First-principles data

C54-TiSi2(001), restructured from the clean surface, after adsorbing 23.0 O per nm², 1.57 nm² cell by r²SCAN+rVV10 (remark: a rebuilt layer, which a real surface needn't reach; from a provisional projection) => mean ICOHP per O-Si bond, added O with 2 Si neighbors -8.96 eV, ICOBI bond index of the O–Si bonds, averaged over added O with Si coordination number 2 0.75